{"compound": "gas-phase reaction HfF(OH)3 → Hf(OH)3 + F", "method": "PBE0-D3(BJ)", "d(Hf-F) to the leaving ligand in the reactant [angstrom]": 1.912, "total Wiberg-Mayer bond order to the dissociating ligand": 0.78, "relaxed force constant of the cleaved bond, before cleavage [N/m]": 388, "QTAIM charge of the leaving ligand in the reactant [e]": -0.73, "vertical electronic dissociation energy (unrelaxed fragments) [kJ mol⁻¹]": 670}
{"compound": "gas-phase reaction HfF3 → HfF2 + F", "method": "PBE0-D3(BJ)", "d(Hf-F) to the leaving ligand in the reactant [angstrom]": 1.890, "total Wiberg-Mayer bond order to the dissociating ligand": 0.85, "relaxed force constant of the cleaved bond, before cleavage [N/m]": 423, "QTAIM charge of the leaving ligand in the reactant [e]": -0.73, "vertical electronic dissociation energy (unrelaxed fragments) [kJ mol⁻¹]": 659}
{"compound": "gas-phase reaction HfF2 → HfF + F", "method": "PBE0-D3(BJ)", "d(Hf-F) to the leaving ligand in the reactant [angstrom]": 1.872, "total Wiberg-Mayer bond order to the dissociating ligand": 0.92, "relaxed force constant of the cleaved bond, before cleavage [N/m]": 425, "QTAIM charge of the leaving ligand in the reactant [e]": -0.73, "vertical electronic dissociation energy (unrelaxed fragments) [kJ mol⁻¹]": 654}